NiOsAl2 (space group P4/mmm) / PET-OMAD-S (machine-learned potential) / isotropic shear modulus μ (Hill approximation) 110.2 GPa / Hill-averaged Young's modulus 278.6 GPa / frequency of the highest optical mode at Γ in the computed cell 410.8 cm-1 / VRH Poisson's ratio 0.264 / isotropic aggregate VP 5.880 km/s / polycrystalline transverse sound velocity 3.329 km/s
Li8SeS3 (space group Pm-3m) / GGA-PBE / bulk modulus B 39 GPa